Compound	System	Theory	Remark	Ionization potential [eV]
ordered In0.5Ga0.5S	nanosheet, bilayer, 180° twist, S on top of S	HSE06 hybrid DFT	doubtful	6.42
MoTe2	sheet, two layers, turned 180°, Te over Mo	HSEsol	-	5.25
BiSbSe2Te	nanosheet, bilayer, 180° twist, Se on top of Se	r2SCAN+rVV10	-	5.71
PbSe	nanosheet, bilayer, parallel stacking, Pb above a hollow site	rVV10	doubtful	6.01
InTe	nanosheet, bilayer, parallel stacking, Te above a hollow site	HSE06@PBE	doubtful	5.24
SbBiSeTe2	nanosheet, bilayer, parallel stacking, Te over Te	r2SCAN+rVV10	doubtful	5.16
PtSSe	sheet, two layers, turned 180°, Se over Se	rSCAN	doubtful	6.21
SnZnTe2	nanosheet, bilayer, one layer rotated by 180°, Te at the hollow site	r2SCAN+D3(BJ)	doubtful	5.90
GeBi2SeTe3	nanosheet, bilayer, 180° twist, Se on top of Bi	r2SCAN+rVV10	doubtful	4.13
WSTe	nanosheet	DFT-LDA	doubtful	4.64
Bi2SSe2	sheet, two layers, parallel, Se over Bi	HSE06+D3(BJ)	-	6.00
CdI2	nanosheet	PBE+D3(BJ)	-	6.27
MoS2	nanosheet, bilayer, 180° twist, S on top of S	DFT (PBE)	-	5.68
InSbSeTe2	nanosheet	DFT-LDA	doubtful	5.56
CdInAlS4	nanosheet	DFT-LDA	doubtful	5.16
Sb2SeTe2	nanosheet, bilayer, 180° twist, Te on top of Sb	PBE+D3	doubtful	5.27
SnSSe	nanosheet, parallel bilayer, S-on-Se stacking	PBE+D3(BJ)	doubtful	5.65
SnS2	nanosheet, bilayer, 180° twist, S on top of Sn	revPBE+D3	-	6.66
WSeTe	nanosheet, bilayer, 180° twist, Te on top of W	PBE+D3(BJ)	doubtful	5.28
Bi2S3	sheet	rev-vdW-DF2	-	6.61
InS	nanosheet, bilayer, 180° twist, S on top of S	PBEsol+D3(BJ)	-	6.10
CoBr2	nanosheet	rev-vdW-DF2	-	6.06
InGaSeTe	sheet	PBE+D3(BJ)	doubtful	5.42
PtS2	nanosheet, bilayer, 180° twist, S on top of S	PBE+D3(BJ)	-	6.03
GaS	nanosheet, bilayer, 180° twist, S on top of Ga	PBE+D3(BJ)	-	6.00
Cr2Se2Te	nanosheet	r2SCAN+rVV10	doubtful	5.56
GaSe	sheet, two layers, turned 180°, Se over Se	PBEsol+D3(BJ)	-	5.60
ordered InSe0.5S0.5	nanosheet	HSE06@PBE	doubtful	6.56
WS2	nanosheet, bilayer, one layer rotated by 180°, S at the hollow site	optB88-vdW	-	5.55
BP	nanosheet, bilayer, parallel stacking, B above a hollow site	revTPSS	doubtful	5.07
BiSbTe3	nanosheet	r2SCAN meta-GGA	doubtful	5.29
CoO2	sheet, two layers, turned 180°, O over Co	LDA+U	-	8.41